crystal	case	functional	remark	Be 1s binding energy minus that of beryllium substituting for gallium in charge state -1 [eV]
beta-gallium(III) oxide	(Be_{Ga} + Zr_{Ga}) complex, charge 0, on the Ga site with 4 O at 1.84 to 1.87 Å and the Ga site with 6 O at 1.94 to 2.08 Å, atom: Be with 4 O at 1.62 to 1.74 Å, part of the defect	HSE06 ΔSCF on r²SCAN geometries	such values missed their lab check, which had only other elements	0.50